Simulation summary

* cesium lead mercury chloride Cs₂PbHgCl₆ (space group Fm3̄m), -3.6% [111] uniaxial strain, lateral dimensions fixed: TASK (remark: doubtful) electron effective mass m* 0.30 m_e
* scandium thallium sulfide ScTlS₂ (space group R3̄m): PBEsol electron effective mass m* 0.87 m_e